Calculated properties

Task: estimate the r2SCAN result for α-hexaboron monoxide (at 600 K).
Answer: frequency below which heat is carried (50%) 185 cm-1 and frequency below which heat is carried (90%) 454 cm-1

Q: What does r2SCAN give for La5P4S in Immm, #71?
A: The resistivity at 300 K (a) is 26 μΩ cm, the resistivity at 300 K (b) is 24 μΩ cm and the resistivity at 300 K (c) is 30 μΩ cm.

Q: What does r2SCAN give for CaRh2Ge2 in I4/mmm?
A: The rms displacement along one axis at 298 K (Ca) is 0.093 Å, the rms displacement along one axis at 298 K (Rh) is 0.069 Å and the rms displacement along one axis at 298 K (Ge) is 0.073 Å.

Task: estimate the r2SCAN + SOC result for SrBiBS4 in C2/m.
Answer: undoped conductivity over relaxation time (900 K) 0.00043 ×10¹⁸ per Ω m s

Q: What does HSE06 + SOC give for negative charge carriers (e⁻) in MgGe2O5 in C2/c, #15?
A: The highest power factor over relaxation time (300 K) is 2.3 ×10¹⁰ W/(m K² s), the highest power factor over relaxation time (600 K) is 6.6 ×10¹⁰ W/(m K² s) and the highest power factor over relaxation time (900 K) is 12 ×10¹⁰ W/(m K² s).

Task: estimate the HSE06 + SOC result for negative charge carriers (e⁻) in caesium hypophosphite in Pnma, #62.
Answer: Seebeck coefficient at 600 K (doping 1e+18 per cm³) -699 μV/K, Seebeck coefficient at 600 K (doping 1e+19 per cm³) -501 μV/K, Seebeck coefficient at 600 K (doping 1e+20 per cm³) -305 μV/K and Seebeck coefficient at 600 K (doping 1e+21 per cm³) -125 μV/K

Task: estimate the r2SCAN+rVV10 result for FeSe2F2 in Cmmm, #65 (remark: has imaginary modes).
Answer: most imaginary phonon frequency -79 cm-1

Task: estimate the r2SCAN result for w-BN in P63mc (at 300 K).
Answer: median free path (heat carriers) 270 nm, median speed (heat carriers) 9.8 km/s and median lifetime (heat carriers) 24 ps

Task: estimate the r2SCAN+U result for chromium(II) orthophosphate in P21/c, #14 (at 300 K).
Answer: frequency below which heat is carried (50%) 71 cm-1 and frequency below which heat is carried (90%) 184 cm-1

Task: estimate the HSE06 + SOC result for electrons in Sr5CaO6 in C2/m.
Answer: highest power factor over relaxation time (300 K) 11 ×10¹⁰ W/(m K² s), highest power factor over relaxation time (600 K) 30 ×10¹⁰ W/(m K² s) and highest power factor over relaxation time (900 K) 51 ×10¹⁰ W/(m K² s)

Task: estimate the r2SCAN result for L12 TmTl3.
Answer: mean phonon frequency (Tm) 69 cm-1 and mean phonon frequency (Tl) 64 cm-1

Q: What does HSE06 give for thortveitite-type erbium pyrosilicate?
A: The electronic permittivity is 2.96, the refractive index is 1.72, the birefringence is 0.056, the reflectance below the gap is 0.070 and the electronic polarisability is 13.2 Å³ per formula unit.